DFT results

When an O atom (in CHNO; bonded to C; accepting 2 H bonds from O) of reacted HNCO (turned into CH2NO2 (with OH from the slab, on Si)) on (101)-oriented α-cristobalite SiO2 with a single-silanol surface concentration of 4.9 × 10¹⁴ cm⁻² (coverage = 0.61/nm2) is calculated with r2SCAN ΔSCF on r2SCAN+rVV10 geometries (remark: not checked against measurements; other products may be lower), the O 1s binding energy shift relative to O bonded to C in gas-phase HNCO is -2.47 eV, the ΔBE_initial(O 1s) vs. O bonded to C in HNCO(g) is -1.03 eV and the final-state contribution to the O 1s core-level shift relative to O bonded to C in gas-phase HNCO is -1.44 eV.
We ran PBEsol ΔSCF on r2SCAN+rVV10 geometries on an O atom (bonded to C, and to Al of the surface) of intact adsorbed MeCHO on amorphous Al2O3 with 7.2 OH per nm² (coverage 0.90 per nm²) (remark: not checked against measurements; one small patch, and a learned potential made the glass; the surface is metastable, as it has a lower form; at best metastable, as a reacted form is lower; less sure, as electrons probably drifted into a level that the hole pulls down) and found that its core-level O 1s binding-energy shift (relative to O bonded to C in gaseous MeCHO) is 0.18 eV.